{"compound": "CsTl2LaF6", "space_group": "#146", "method": "DFT-r2SCAN", "conduction-band effective mass parallel to the ab plane [m_e]": 0.69, "electron m* (∥ c) [m_e]": 0.59}
{"compound": "SrNpTaO6", "space_group": "P-31c", "method": "DFT-r2SCAN", "conduction-band effective mass parallel to the ab plane [m_e]": 5.0}
{"compound": "Pb2RuCl8", "space_group": "C2/m", "method": "r²SCAN+rVV10", "electron effective mass along the a axis [m_e]": 15, "effective mass of electrons along the crystallographic b axis [m_e]": 29}
{"compound": "K2Co(NO2)2Cl2", "space_group": "#2", "method": "r²SCAN+U", "electron effective mass m_e* at 5° from a [m_e]": 8.9, "conduction-band effective mass along the [01−1] axis [m_e]": 29}
{"compound": "LiFe(SeO3)2", "space_group": "I-42d", "method": "r²SCAN+U", "electron m* (∥ c) [m_e]": 12}
{"compound": "CaAl2Si6O16", "space_group": "#1", "method": "DFT-r2SCAN", "electron effective mass m_e* at 13° from a [m_e]": 0.55, "electron mass 13° off the [011] direction [m_e]": 0.60, "electron mass 14° off the [1−11] direction [m_e]": 0.61}
{"compound": "CaV2O4", "space_group": "R3m", "method": "r²SCAN+U", "conduction-band effective mass parallel to the ab plane [m_e]": 37, "electron m* (∥ c) [m_e]": 12}
{"compound": "Tl3PmDy2S6", "space_group": "C2/m", "method": "r²SCAN+rVV10", "electron effective mass along the a axis [m_e]": 0.74, "effective mass of electrons along the crystallographic b axis [m_e]": 0.80, "electron effective mass perpendicular to the ab plane [m_e]": 2.2}